Calculations on Sr-site La (LaSr) in BaSr2O3 (space group P-3m1) with DD-RSH-CAM (remark: further charges may be stable) yield a transition level above valence band (+1/0) of 5.57 eV and a transition level below conduction band (+1/0) of 0.01 eV.
With r²SCAN with HSE06 band edges, we obtain for Hf-site Ti (TiHf) in m-hafnium dioxide (remark: further charges may be stable) a unpaired electrons (charge 0) of 0.00, a unpaired electrons (charge -1) of 1 and a unpaired electrons (charge -2) of 2.
With r²SCAN+rVV10, we obtain for the (10-10) surface of Ca3As2 (space group P-3m1) (ending in half a plane of Ca over CaAs) an outer atoms move out from slab middle (Ca) of -0.59 Å.
With DFT (r2SCAN), we obtain for the (100) surface of Ag2RuF8 (space group C2/m) (ending in F over Ag) a work function of 6.91 eV.
Calculations on O-site Cl (ClO) in huanzalaite (magnesium tungsten oxide) (4g site at (0.28, 0.39, 0.06)) with r²SCAN with HSE06 band edges (remark: further charges may be stable) yield a transition level above valence band (+1/0) of 3.75 eV and a transition level below conduction band (+1/0) of 1.10 eV.
With r²SCAN with HSE06 band edges, we obtain for O-site N (NO) in cerium(IV) orthosilicate (space group I41/amd) a transition level above valence band (+1/0) of 1.44 eV, a transition level below conduction band (+1/0) of 1.74 eV, a transition level above valence band (0/-1) of 2.00 eV and a transition level below conduction band (0/-1) of 1.18 eV.
With hybrid DFT (HSE06), we obtain for a (310)-oriented surface of ScIn(PO4)2 (space group I-4m2) (outermost layer O, subsurface O, InPO (out of InPO2) and O, from the bulk band edges) an ionization potential of 9.23 eV.
With DFT (r2SCAN), we obtain for a (100)-oriented surface of kröhnkite (Na2Cu(SO4)2·2H2O) (outermost layer half a layer of CuO2, subsurface H, from the bulk band edges) an ionization potential of 6.78 eV.